Calculated properties

PBEsol run on orthorhombic Al4InN5 (Imm2, #44) finished: CBM effective mass = 0.28 m_e
PBEsol run on monoclinic Cd2BrCl5 (C2, #5) finished: CBM effective mass = 1.40 m_e
HSE06 run on monoclinic Al2Ga2Ca2Se7S (Pm, #6) (remark: doubtful) finished: CBM effective mass = 0.23 m_e
r²SCAN run on Ba3S2Se (P-3m1) finished: CBM effective mass = 0.44 m_e